Calculations on BaBe2Si2O7 [Pmn21] with DFT (r2SCAN) yield a Fröhlich polaron constant α of conduction electrons of 2.76, an electron polaron binding energy E_p of 158 meV, a polaron mass for electrons of 0.79 mₑ, a valence-band Fröhlich constant of 10.4 and an effective LO phonon energy ħω_LO of 55 meV.
With PBEsol + spin-orbit coupling, we obtain for IrAl4Ge [I41/amd] a bulk resistivity at room temperature of 18.0 μΩ-cm.